First-principles data

Task: estimate the r2SCAN+rVV10 result for the band of the antisymmetric C-H stretch of CH2 bonded to C and N (2 modes per cell) at the reacting site before the step O-H* + O-Hf(NEtMe)3* → (O)2Hf(NEtMe)2* + HNEtMe (earlier: Hf(NEtMe)4 binds at O-H and loses NEtMe as HNEtMe) on a-SiO2 (4.1 OH/nm²) (cell area 1.5 nm²) (remark: one small patch, and a learned potential made the glass).
Answer: average interatomic distance in the bonds that stretch 1.102 Å and Cartesian IFC between the bonded atoms in the bond direction 27.3 eV/Å²

Task: estimate the PBEsol result for the band of the antisymmetric N-H stretch of NH2 bonded to Si (4 modes per cell) at the reacting site before the step N-H* + HfCl4 → N-HfCl3* + HCl on Si(100)-(2×1):H,NH2 (one of each per dimer, NH2 at the same end of every dimer in a row) (cell area 1.2 nm²).
Answer: average interatomic distance in the bonds that stretch 1.024 Å